{"compound": "(11-26)-oriented CoCu3Be8 surface", "space_group": "R3m", "method": "r2SCAN", "surface energy [J/m²]": 2.43}
{"compound": "BaPtAu2Ga4", "space_group": "P4/mmm", "method": "PBEsol", "formation energy [eV per atom]": -0.59}
{"compound": "CsTaSe3", "space_group": "P6_3mc", "method": "r²SCAN+rVV10", "volume [Å³ per atom]": 30.1}
{"compound": "PbMg15Te16", "space_group": "P-4m2", "method": "G0W0 with spin-orbit coupling", "theoretical band gap [eV]": 2.29}